First-principles data

r²SCAN+rVV10 gives C3H16As2N2O8 in C2/c a mean electron effective mass of 0.83 electron masses.
r²SCAN gives YSBr in Pmmn a r2SCAN gap without the coupling of 3.25 eV.
r²SCAN gives monoclinic Na₂O₆Rh₂Sn in C2/m, monoclinic an electrons per atom (filled shells, O 2p) of 5.0 and a band centre from the valence band top (filled shells, O 2p) of -3.95 eV.
r²SCAN+rVV10 gives orthorhombic NSbSnY₄ in Cmcm, orthorhombic a sizes of spin moments (with spin-orbit coupling, Y) of 0.13 μB and a net spin moment (with spin-orbit coupling) of 1.55 μB per formula unit.
r²SCAN gives Mg4NiCu3 in P4/mmm a resistivity times mean free path along worst axis of 10.1 ×10⁻¹⁶ Ω m².
r²SCAN gives orthorhombic Co₃NiV₂ in Cmmm, orthorhombic a nearest neighbours (V–Co) of 2.41 Å and a nearest neighbours (Co–Ni) of 2.47 Å.
r²SCAN gives Ti2WRu in P4/mmm a states at Fermi level with spin-orbit coupling of 0.71 per eV per atom and a cohesive energy with spin-orbit coupling of 6.12 eV/atom.
HSE06 gives beta-BaO₇Si₂V a theoretical least direct gap of 4.19 eV.
r²SCAN gives monoclinic CFe₂Si₂Y₂ in C2/m, monoclinic a net magnetic moment of 0.00 μB per atom.
r²SCAN predicts that Y2NiAuC in P4/mmm has a reflectance (450 nm) of 50 %, a reflectance (550 nm) of 44 %, a reflectance (633 nm) of 50 % and a reflectance (650 nm) of 51 %.
HSE06 predicts that trigonal AgF₆LiTi in P3̄1c, trigonal has a theoretical band gap of 4.15 eV.
r²SCAN gives monoclinic B₂PtRh₂ in Cc, monoclinic a permittivity at 633 nm (ε1) of 0.18 and a permittivity at 633 nm (ε2) of 15.